Simulation summary

| compound | case | method | remark | adsorption energy, with more negative values meaning stronger binding [eV] | adsorption energy difference from the bare surface (positive if weaker) [eV] |
|---|---|---|---|---|---|
| Si3H8 adsorbed on Si-terminated Mo3Si(110) precovered with 3.0 CO per nm² | 1.35 nm² cell | rev-vdW-DF2 | this method missed its lab check on clean surfaces; it may split as it lands | -2.18 | -0.02 |